Computed values

Crystal  Case  Method  Remark  Core-level Co 2p3/2 binding energy (from the Fermi level, calibrated to one measured line) [eV]
bare CoSi2(111), ending in a Si-Co-Si trilayer  surface Co atom (bonded to 7 Si, and to Si of the adsorbate; 0.4 Å below the adsorbate-free surface's top heavy atom) beside intact adsorbed SiH2(NMe2)2, coverage 0.91 per nm²  PBEsol ΔSCF on r2SCAN+rVV10 geometries  its lab check passed, but had no case like this; partly dissociated, with a bond stretched by over 18%; its calibration, in a metal, may not carry over  778.68
adsorbate-free Co (0001) facet  surface Co atom (bonded to 9 Co, and to Si and Cl of the adsorbate; 0.2 Å above the adsorbate-free surface's top heavy atom) beside reacted Si(nPr)Cl3 (split into C3H7ClSi (on Co) and 2 × Cl (on Co)), at a coverage of 1.19/nm²  PBEsol ΔSCF on r2SCAN+rVV10 geometries  its lab check passed, but had no case like this; its calibration, in a metal, may not carry over; other products may be lower; about the mean of a spin-split line  778.17